DFT results

cesium tin(IV) iodide (Fm$\bar{3}$m, No. 225) | DD-RSH-CAM | calculated bandgap: 1.77 eV
Ba$_2$MnSe$_4$ (Fmmm, No. 69), -2% uniaxial deformation along [100] | r²SCAN (remark: not the ground state) | maximum site-projected spin moment: 3.442 μB | strain energy: 1.816 meV/atom | uniaxial stress σ (positive in tension): -1.197 GPa
V$_5$C$_4$N (R$\bar{3}$m, No. 166) | PET-OMat-S (machine-learned potential) | VRH shear modulus G: 185.3 GPa | aggregate Young's modulus Y (VRH): 455.7 GPa | C$_{11}$: 532.0 GPa | C$_{12}$: 148.1 GPa | C$_{13}$: 160.6 GPa | C$_{33}$: 525.8 GPa
Zr2Hf2PtSe10 (P3m1), -1.5% uniaxial strain along [11-20] | r2SCAN+rVV10 | mean ε$_{trans}$: 0.343 %
HfZrCo$_2$Zn$_2$ (Amm2, No. 38) | PET-OMat-S (machine-learned potential) (remark: without LO-TO splitting) | highest-frequency Γ mode without LO–TO splitting: 248 cm-1
Li$_2$PbGeS$_3$Se (Cmc2$_1$, No. 36), Cm ordered phase, 39% dissimilar pairs | PET-OMat-S (machine-learned potential) | heat of formation: -0.80 eV/atom
NiPtSi$_2$ (Pmc2$_1$, No. 26), at the lattice parameters of IrPtSi$_2$ | r²SCAN | average nearest-neighbor distance: 2.369 Å | mean bond length between the Ni site and its 10 nearest neighbours: 2.604 Å
VPt$_4$Se$_8$Te$_2$ (P3m1, No. 156) | r2SCAN+D3(BJ) (remark: without LO-TO splitting) | highest-frequency Γ mode without LO–TO splitting: 237 cm-1